Calculations on Ga8Ni3Co4Li3 (space group Cmmm, no. 65) with DFT-PBEsol yield a ρ_calc of 7.65 g/cm^3, an energy above the lowest-energy combination of other phases of 64 meV atom⁻¹ and a Fermi-level density of states of 0.50 per eV per atom.
Calculations on VSr3O5 (space group P4/ncc, no. 130) with r²SCAN+U yield a ρ_calc of 4.67 g/cm^3 and an energy above the lowest-energy combination of other phases of 31 meV atom⁻¹.
Calculations on In2Sc3N5 (space group Pm, no. 6) with DFT-r2SCAN yield a ρ_calc of 5.57 g/cm^3, an energy above the lowest-energy combination of other phases of 90 meV atom⁻¹, a cohesive energy of 5.34 eV/atom and a Fermi-level density of states of 0.01 per eV per atom.
With r²SCAN+U, we obtain for FeF3 (space group P6322) a ρ_calc of 3.98 g/cm^3. As measured, FeF3 (hexagonal) has a density of 3.52 g/cm³.
Calculations on HfZn3 (space group Imma) with DFT-r2SCAN yield a ρ_calc of 9.73 g/cm^3, an energy above the lowest-energy combination of other phases of 26 meV atom⁻¹, a cohesive energy of 2.91 eV/atom and a Fermi-level density of states of 0.53 per eV per atom.
With DFT-r2SCAN, we obtain for Sc2N (space group R-3m, no. 166) a ρ_calc of 3.60 g/cm^3, a cohesive energy of 5.70 eV/atom and a Fermi-level density of states of 0.744 per eV per atom.
With DFT-r2SCAN, we obtain for AlNbZr (space group Pmm2, no. 25) a ρ_calc of 6.22 g/cm^3, an energy above the lowest-energy combination of other phases of 14 meV atom⁻¹, a cohesive energy of 5.61 eV/atom and a Fermi-level density of states of 0.74 per eV per atom.
Calculations on Fe9P (space group P63/mmc, no. 194) with DFT-r2SCAN yield a ρ_calc of 7.59 g/cm^3, an energy above the lowest-energy combination of other phases of 43 meV atom⁻¹, a cohesive energy of 4.60 eV/atom and a Fermi-level density of states of 0.53 per eV per atom.
Calculations on FeTa2O6 (space group P42/mnm) with r²SCAN+U+rVV10 yield a ρ_calc of 8.21 g/cm^3 and an energy above the lowest-energy combination of other phases of -48 meV atom⁻¹. In the lab, it shows a density of 7.9 g/cm³ (tapiolite).
With DFT-r2SCAN, we obtain for ZrSi3 (space group Cmcm, no. 63) a ρ_calc of 4.40 g/cm^3, an energy above the lowest-energy combination of other phases of 100 meV atom⁻¹, a cohesive energy of 5.32 eV/atom and a Fermi-level density of states of 0.22 per eV per atom.
With DFT-r2SCAN, we obtain for Ti14SiO30 (space group P-42m, no. 111) a ρ_calc of 3.48 g/cm^3 and a cohesive energy of 6.72 eV/atom.
Calculations on VAlO3 (space group R-3, no. 148) with DFT-r2SCAN yield a ρ_calc of 4.51 g/cm^3, an energy above the lowest-energy combination of other phases of 33 meV atom⁻¹ and a cohesive energy of 6.31 eV/atom.
Calculations on Ni3Ba3As4 (space group C2/c, no. 15) with DFT-r2SCAN yield a ρ_calc of 5.98 g/cm^3, an energy above the lowest-energy combination of other phases of 25 meV atom⁻¹, a cohesive energy of 4.04 eV/atom and a Fermi-level density of states of 0.42 per eV per atom.
Calculations on VNbSrO6 (space group Pna21, no. 33) with DFT-r2SCAN yield a ρ_calc of 4.68 g/cm^3 and a cohesive energy of 6.27 eV/atom.
Calculations on Y2MgSe4 (space group C2/m) with r²SCAN+rVV10 yield a ρ_calc of 4.69 g/cm^3, an energy above the lowest-energy combination of other phases of 17 meV atom⁻¹ and a cohesive energy of 5.01 eV/atom.
Calculations on MgYLaO4 (space group P4/nmm, no. 129) with DFT-r2SCAN yield a ρ_calc of 5.71 g/cm^3 and a cohesive energy of 6.46 eV/atom.
With r²SCAN+rVV10, we obtain for CsTl3Cd6Te8 (space group P-3m1) a ρ_calc of 6.48 g/cm^3, an energy above the lowest-energy combination of other phases of 53 meV atom⁻¹ and a cohesive energy of 2.50 eV/atom.
With DFT-r2SCAN, we obtain for Sc3LaSi3 (space group P21/c, no. 14) a ρ_calc of 4.02 g/cm^3, an energy above the lowest-energy combination of other phases of 37 meV atom⁻¹, a cohesive energy of 5.08 eV/atom and a Fermi-level density of states of 0.82 per eV per atom.
With r²SCAN+U, we obtain for CuMgO2 (space group P4/mmm) a ρ_calc of 4.96 g/cm^3 and an energy above the lowest-energy combination of other phases of 328 meV atom⁻¹.
With DFT-r2SCAN, we obtain for Hf2SiO6 (space group P312, no. 149) a ρ_calc of 8.24 g/cm^3, an energy above the lowest-energy combination of other phases of 232 meV atom⁻¹ and a cohesive energy of 7.16 eV/atom.
With DFT-r2SCAN, we obtain for InFeCa (space group Imma, no. 74) a ρ_calc of 5.02 g/cm^3, an energy above the lowest-energy combination of other phases of 53 meV atom⁻¹, a cohesive energy of 3.39 eV/atom and a Fermi-level density of states of 0.53 per eV per atom.
With r²SCAN+rVV10, we obtain for SnBi2O4 (space group P21, no. 4) a ρ_calc of 8.18 g/cm^3, an energy above the lowest-energy combination of other phases of 169 meV atom⁻¹ and a cohesive energy of 4.18 eV/atom.
With DFT-r2SCAN, we obtain for Mn2MgSr2P2O2 (space group P-3m1, no. 164) a ρ_calc of 3.88 g/cm^3, an energy above the lowest-energy combination of other phases of 327 meV atom⁻¹ and a cohesive energy of 4.25 eV/atom.
Calculations on Ga5BiP4 (space group Pm) with r²SCAN+rVV10 yield a ρ_calc of 5.17 g/cm^3, an energy above the lowest-energy combination of other phases of 40 meV atom⁻¹, a cohesive energy of 3.56 eV/atom and a Fermi-level density of states of 0.06 per eV per atom.
With DFT-r2SCAN, we obtain for RaTe (space group Cmcm) a ρ_calc of 6.62 g/cm^3, an energy above the lowest-energy combination of other phases of 105 meV atom⁻¹ and a cohesive energy of 3.77 eV/atom.
With r²SCAN+U, we obtain for Mn2KF7 (space group Cmce, no. 64) a ρ_calc of 3.75 g/cm^3 and an energy above the lowest-energy combination of other phases of 98 meV atom⁻¹.
Calculations on Rh2Y3Sb3 (space group I4/mmm, no. 139) with DFT-r2SCAN yield a ρ_calc of 7.17 g/cm^3, an energy above the lowest-energy combination of other phases of 80 meV atom⁻¹, a cohesive energy of 4.97 eV/atom and a Fermi-level density of states of 0.30 per eV per atom.
Calculations on AmFe2 (space group Fd-3m) with DFT-r2SCAN yield a ρ_calc of 11.91 g/cm^3, an energy above the lowest-energy combination of other phases of 128 meV atom⁻¹, a cohesive energy of 3.75 eV/atom and a Fermi-level density of states of 1.59 per eV per atom.
With DFT-r2SCAN, we obtain for Ta3TiN6 (space group C2/m, no. 12) a ρ_calc of 9.48 g/cm^3, an energy above the lowest-energy combination of other phases of 63 meV atom⁻¹ and a cohesive energy of 7.07 eV/atom.
With r²SCAN+rVV10, we obtain for VTe2 (space group C2/m) a ρ_calc of 6.55 g/cm^3, an energy above the lowest-energy combination of other phases of 99 meV atom⁻¹, a cohesive energy of 3.76 eV/atom and a Fermi-level density of states of 0.47 per eV per atom.
With DFT-r2SCAN, we obtain for GaAg3SiO5 (space group P-1, no. 2) a ρ_calc of 6.09 g/cm^3, an energy above the lowest-energy combination of other phases of 92 meV atom⁻¹ and a cohesive energy of 4.46 eV/atom.
With r²SCAN+rVV10, we obtain for SnMo2O7 (space group Cmmm) a ρ_calc of 5.28 g/cm^3, an energy above the lowest-energy combination of other phases of 215 meV atom⁻¹, a cohesive energy of 5.40 eV/atom and a Fermi-level density of states of 0.28 per eV per atom.